Calculated properties

Within r2SCAN+rVV10, the reaction Ge-H* + RuCp2 → Ge-Ru(C5H5)* + CpH (RuCp2 = bis(cyclopentadienyl)ruthenium) on hydrogen-passivated Si₀.₅Ge₀.₅(100)-(2×1) surface with a single H on every dimer atom (1.22 nm² supercell) (remark: one random arrangement of the alloy) is found to have a Ru-Ge distance of the bond formed in the reaction, in the product geometry of 2.30 angstrom.